First-principles data

| Compound | Space group | Case | Functional | Remark | Result |
|---|---|---|---|---|---|
| wurtzite Zn0.67Mg0.33O with Se on 4.17% of the anion sites | - | stress-free, one quasi-random Zn32Mg16O46Se2 cell | r²SCAN+rVV10 | - | ECN of Zn 3.8; mean bond length at Zn sites 1.981 Å; ECN of Mg 4.0; mean bond length at Mg sites 1.970 Å; ECN of O 4.0; mean bond length at O sites 1.974 Å |
| gaseous Hf(OMe)4(thf) | - | name: tetramethoxo(tetrahydrofuran)hafnium | G0W0@ωB97X-D3(BJ)//ωB97X-D3(BJ) | not checked against measurements | vertical ionization energy from occupied level 1 (counted from the HOMO, degenerate levels as one) 9.6 eV; vertical ionization energy from occupied level 2 (counted from the HOMO, degenerate levels as one) 9.9 eV; vertical ionization energy from occupied level 3 (counted from the HOMO, degenerate levels as one) 10.2 eV; vertical ionization energy from occupied level 4 (counted from the HOMO, degenerate levels as one) 10.6 eV; vertical ionization energy from occupied level 5 (counted from the HOMO, degenerate levels as one) 11.1 eV; vertical ionization energy from occupied level 6 (counted from the HOMO, degenerate levels as one) 12.2 eV |
| amorphous-phase HfAl₂O₅ | - | one H2 molecule, at the minimum-energy site of one simulation cell, centre 1.88 Å from the closest atom of the guest-free glass, closest contact H···O = 2.10 Å | rev-vdW-DF2 on r²SCAN+rVV10 geometries | not checked against measurements; a learned potential made the glass; for the intact gas, which may also react with the glass | insertion energy (from the gas phase, negative when bound) 0.62 eV |
| Rh | Fm-3m | step along [1-10] on the (110) surface, unreconstructed, one layer high, from the vicinal (5 5 -1) surface with terraces 9.4 Å wide, for the Rh atom with 9 neighbours within 3.20 Å | GGA-PBEsol | - | displacement Δz from the ideal bulk site along the outward normal of the vicinal surface -0.05 Å; mean signed deviation of bond lengths from their bulk values -1.3 %; εd − EF (occupied states only) -2.68 eV |
| Sn-alloyed SrHfO₃ perovskite with 2 Sn on the Hf sublattice per 8 formula units | - | 1 SQS cell, unstressed, sp. gr. P21/m, apc ≤ bpc ≤ cpc, monodomain, 0 K, const. strain | GGA-PBEsol | the same calculation in r2SCAN+rVV10 missed its lab check | orientationally averaged static dielectric constant 25.4; static κ along the a axis 27.2; static relative permittivity along the b axis 24.6; c-axis static dielectric constant 24.5 |
| slab of Pca2_1 Hf₀.₅Zr₀.₅O₂(111) in contact on both sides with the (111) surface of short-circuited rhodium electrodes | - | 6 cation planes thick, ordered alloy, fcc Rh strained to fit the film, abrupt single-domain model, polarization counted from cubic fluorite, with 1/2 O removed and 1/2 N added for each outermost cation at its top interface, polarized away from the top interface | RPBE on r²SCAN+rVV10 geometries | not checked against measurements | electric field across the film thickness (negative when opposing the polarisation) 2.0 MV/cm |
| pristine CoSi₂(111) terminated by a complete Si–Co–Si triple layer | - | I atom (in HfI3; bonded to Hf, and to Si of the surface; one of 2 alike) of reacted HfI4 (split into HfI3 (on Co and Si) and I (on Co and Si)), surface concentration Γ = 0.91 nm⁻² | PBEsol ΔSCF on r²SCAN+rVV10 geometries | its lab check passed, but had no case like this; other products may be lower | I 3d5/2 core-level binding energy relative to EF (calibrated against one experimental peak) 619.32 eV |
| amorphous indium gallium oxide with an atomic In:Ga ratio of 1:2 | - | Ga atom (bonded to 4 O; 3.37 Å from the defect) at interstitial H (charge -1; as H on metal; nearest metals Ga at 1.5 Å, Ga at 2.8 Å, Ga at 3.0 Å, Ga at 3.3 Å and In at 3.4 Å) | HSE06 on r²SCAN geometries | such values missed their lab check; a learned potential made the glass; usually not the lowest form at this charge; the sign means little, as η is near 1 | ⁷¹Ga quadrupolar coupling constant C_Q 16.0 MHz |
| SiO2 on Si(001) (model 3) | - | O atom (bonded to 2 Si at 1.61 to 1.62 Å with an angle of 156°; 4.1 Å from the defect's centre; 0.3 Å into the amorphous SiO2 from the interface) at a Si vacancy with added 3 H (charge +1; 3.3 Å into the Si from the interface) in a stack | r²SCAN ΔSCF on HSE06 geometries | atoms' shifts narrowly missed their lab check; one small model of the interface; a final state kept from drawing electrons into an empty level | ΔBE(O 1s) vs. the interior mean of defect-free amorphous SiO₂ -0.76 eV |
| AlH3I adsorbed on Al-terminated D023-ZrAl3(110) | - | - | r²SCAN+rVV10//rev-vdW-DF2 | the same calculation in rev-vdW-DF2 missed its lab check | energy of formation from Al(s), HI(g) and H₂(g) -2.62 eV |
| Nb₂N | P3̄1m | Pt on the Nb site | r²SCAN | not checked against measurements | solution energy of Pt relative to bulk Pt and bulk Nb 2.40 eV |
| gas-phase reaction SiBr₄ + CH₃C(O)OH → SiBr₃OC(CH₃)(O) + HBr | - | - | ωB97X-D3(BJ) | - | length of the reacting Si–Br bond in the first reactant 2.18 Å; Mayer bond order in reactant 1 of the Si–Br bond involved in the reaction 1.26; Hirshfeld charge of Si in the first reactant 0.25 e; length of the reacting H–O bond in the second reactant 0.97 Å; MBO(H–O) for the reacting bond in the second reactant 0.95 |
| α-quartz SiO₂(101̄0) with 7.6 vicinal silanols per nm² | - | etch step (*O)SiF3 + HF(g) + HF(g) → *OH + HF(g) + SiF4(g) (HF breaking the last Si-O back bond, with a second HF as the proton's relay; once the site has reacted with 2 HF), 1.31 nm² supercell | HSE06-D3(BJ)//r²SCAN+rVV10 with a ωB97M-V cluster correction | r2SCAN+rVV10 missed its lab check on barriers; a higher saddle may lie on the way; the saddle covers only a later part of the step; the saddle covers only part of the step | reverse barrier from the adsorbed products 1.25 eV |
| surface-fluorinated wurtzite ZnO(101̄0), θ(F) = 11.9 nm⁻² | - | ligand transfer F* + SiHCl3 → Cl* + SiHFCl2, which hands Cl to a top Zn atom (originally bonded to 4 F and 1 O), surface unit cell of 1.34 nm² | ωB97M-V//r²SCAN+rVV10 | r2SCAN+rVV10 missed its lab check on barriers; a higher saddle may lie on the way; the by-product is still bonded; the saddle covers only a later part of the step; the saddle covers only part of the step; the surface is metastable, as it has a lower form | reverse barrier from the adsorbed products 0.20 eV |
| gas-phase insertion MoHCp(CO)3 + SiCl2 → Mo(SiHCl2)Cp(CO)3 | - | - | ωB97M-V//ωB97X-D3(BJ) | - | Eckart-barrier tunneling enhancement factor at the highest saddle point at 100 °C 1; Eckart-barrier tunneling enhancement factor at the highest saddle point at 200 °C 1; Eckart-barrier tunneling enhancement factor at the highest saddle point at 300 °C 1; Eckart-barrier tunneling enhancement factor at the highest saddle point at 400 °C 1 |
| Ru(CO)₂ adsorbed on the Ru(0001) surface precovered with 7.9 × 10^14 CO/cm² | - | 1.02 nm² surface supercell | rev-vdW-DF2 | this method missed its lab check on clean surfaces; an adsorbed state may be short-lived; a ligand is bound by another atom than usual | ΔE_ads relative to the clean surface (positive = weaker adsorption) 1.07 eV |
| fragmentation of surface-bound Si₃H₈ into SiH₃SiH₂ and SiH₃ adsorbates on Si-terminated Mo₃Si(110) after preadsorption of 17.0 × 10¹⁴ O atoms/cm² | - | 1.35 nm² surface supercell | harmonic transition-state theory on r²SCAN+rVV10//rev-vdW-DF2 | the same calculation in rev-vdW-DF2 missed its lab check on clean surfaces' barriers; the surface itself rearranges; the layer rearranges into a lower form than its reference; an adsorbed state may be short-lived; it may split as it lands; the layer has a lower arrangement that the search missed; the program warned about an electronic state; counts from the reactant's rearranged layer; the top may be too high, as its layer is in a higher form than the reactant's; the search may have missed a lower arrangement of the layer; may include a further rebuilding of the surface; no saddle, and the path may rise further | log₁₀ of the forward rate constant kf (s⁻¹) at 200 °C -18.9; log₁₀ of the forward rate constant kf (s⁻¹) at 300 °C -13.1; log₁₀ of the forward rate constant kf (s⁻¹) at 400 °C -9.1 |
| hydroxylated monoclinic ZrO2(-111), with 4.5 bridging OH per nm² | - | surface Zr atom (bonded to 6 O, and to F of the adsorbate; 1.6 Å below the adsorbate-free surface's top heavy atom; one of 2 alike) beside intact adsorbed HfF4, coverage 0.75 per nm² | PBEsol ΔSCF on r²SCAN+rVV10 geometries | its lab check passed, but had no case like this; its calibration, in a metal, may not carry over; a bond of the surface opens; less sure for a transition metal in a compound | BE(Zr 3d5/2) relative to E_vac of the surface prior to adsorption (single-line experimental calibration) 185.88 eV |
| elementary step SiH₃Cl* → SiH₃* + Cl* on the Co/Si-terminated CoSi(100) surface precovered by 0.6 iPr-dad nm⁻² | - | 1.56 nm² cell, iPr-dad: 1,4-diisopropyl-1,4-diazabutadiene | harmonic transition-state theory on rev-vdW-DF2 | this method missed its lab check on clean surfaces' barriers | log₁₀(k_−1/s⁻¹), reverse step, per site with θ = 1 for each reacting adsorbate, T = 300 °C 7.3; log10 of the reactive sticking coefficient at 300 °C, neglecting site blocking by the layer 0.0 |
| Cu | Fm-3m | randomly placed Co atoms on Cu sites, 12.0 per 100 lattice sites, begun with parallel moments | GGA-PBEsol | from only two cells | rough proportion of the projected density of states (PDOS) at the Fermi energy due to copper 44 %; rough proportion of the projected density of states (PDOS) at the Fermi energy due to cobalt 56 % |
| otherwise uncovered germanium (001) surface with 2×1 periodicity | - | reaction CH3* + H* → CH4(g) (recombinative desorption) at neighbouring atoms of two dimers in one row (Ge-CH3 and Ge-H), surface cell area 2.56 nm² | rev-vdW-DF2//r²SCAN+rVV10 | r2SCAN+rVV10 missed its lab check on barriers | activation energy barrier (Ea) 2.49 eV; reverse barrier from the adsorbed products 2.18 eV |
| Zn at the Σ11(332)[11̄0] STGB in bcc Mo | - | GB solute coverage = 1.07 atoms nm⁻² | RPBE | the same calculation in r2SCAN missed its lab check | most negative segregation energy among the sites, from the most stable site in bulk Mo (negative = attractive) -0.48 eV |
| HfZrO4 | Pc | W on Hf's site, polar orthorhombic phase, Hf and Zr in alternate (001) planes, charge 0, spin 1, about C1 symmetry, nucleus: O with 1 Hf at 2.05 Å, 1 W at 2.12 Å and 1 Zr at 2.13 Å, 2.12 Å from the atom with the most spin | HSE | - | smallest-magnitude principal value of the ¹⁷O hyperfine tensor 0.59 MHz; ¹⁷O principal hyperfine coupling constant (middle by magnitude) -3.01 MHz; largest-magnitude principal value of the ¹⁷O hyperfine tensor 4.35 MHz; core-polarization contribution to the ¹⁷O isotropic hyperfine coupling constant 1.22 MHz |
| Ti5Si3 | P63/mcm | C migration by the interstitial mechanism, at the highest saddle for diffusion along [001], C next to 3 Ti | r²SCAN | rough, from a coarse k-mesh | relaxation volume ΔV_rel 7.1 Å3 |
| amorphous In-Ga-Zn oxide (In:Ga:Zn = 3:2:1) | - | O atom (bonded to 4 In; 3.58 Å from the defect) at interstitial H (charge -1; as a hydroxyl; nearest metals In at 2.5 Å, In at 2.6 Å, Ga at 2.6 Å, In at 2.6 Å and In at 2.8 Å) | HSE06 on r²SCAN geometries | such values missed their lab check; a learned potential made the glass; it may ionize in a larger cell; metals trap two of the electrons, and in HSE06 such forms are almost never as stable as charge +1 | C_Q(¹⁷O) -3.11 MHz |
| Lu-substituted polar orthorhombic HfO₂ with Lu on 6.25% of cation sites and 1.56% of the O sites vacant to compensate it | - | (111) film, in-plane biaxial strain -2%, a single quasi-random Hf₃₀Lu₂O₆₃ configuration | r²SCAN+rVV10 | not checked against measurements | lattice constant a 5.189 Å; b-axis length 4.992 Å; c 5.044 Å |
| Mg_W in a-W₃₆Si₁₄N₅₀ | - | averaged over sites | RPBE on r²SCAN geometries | not checked against measurements; a learned potential made the glass; the glass settled further at some sites | E_sub with μ_Mg and μ_W set to the bulk elements -0.96 eV |
| HfN | Fm-3m | I trapped at a vacancy of Hf, I next to 6 N and 12 Hf | PBEsol on rescaled r²SCAN geometries | not checked against measurements; the lowest interstitial has a host atom off its site, which may take a high barrier to reach; the small cell strains the interstitial, raising its energy | binding energy Eb between the vacancy and the I interstitial (zero-point vibrations omitted, positive if binding is favourable) 7.11 eV; Eb(I–vacancy) for interstitial I (positive = bound, incl. r²SCAN ZPE) 7.13 eV |
| short-circuited Pt(111)/wurtzite Al₀.₆₇Sc₀.₃₃N(0001)/Pt(111) capacitor | - | 8 cation planes thick, ordered alloy with zigzag chains of the rarer cation, fcc Pt strained to fit the film, abrupt single-domain model, polarized from bottom to top, with one added N atom in the bottom electrode, one per 55 Å², neutral cell | spin-polarized r²SCAN+rVV10 on geometries relaxed without spin | not checked against measurements | uncorrected E_form of the added N (reference N₂, 0 K) 0.93 eV |
| the reaction NiCp(NO)* → Ni(Cp)* + NO* on Si-terminated NiSi2(111) precovered with 7.8 H per nm² | - | 1.15 nm² cell | optB88-vdW//rev-vdW-DF2 | the same calculation in rev-vdW-DF2 missed its lab check on clean surfaces' barriers; the layer rearranges into a higher form than its reference, and a lower one may exist | activation energy from the adsorbed reactant 0.60 eV; transition-state energy referenced to the vapor-phase reactant 0.00 eV |
| SnSSe (S-Sn-Se from the bottom) on SnS₂ bilayer midway between AbC AcB and AbC BaC stacking | - | stacking listed bottom to top, anions in uppercase, layers strained to a common in-plane lattice constant | rev-vdW-DF2 | not checked against measurements | dipole potential step (upper vacuum relative to lower vacuum) 326.1 mV |
| zinc-blende GeSi | F4̄3m | Ni on the Ge site, ordered cell, neutral defect | PBEsol (partly with r²SCAN force constants) + T-matrix | not checked against measurements; rough, as its electronic state depends on the k-points; the real, disordered material conducts heat much less well; the force constants are rough | lowest phonon scattering resonance frequency (sharp or broad) from phase-shift analysis 1.3 THz |